r²SCAN+U+rVV10 gives NaMnCl<sub>3</sub> (R3c) a formation energy of -1.80 eV/atom. In experiments on NaMnCl3 (R-3), the formation enthalpy is -214.5 kcal/mol (298 K, solution calorimetry).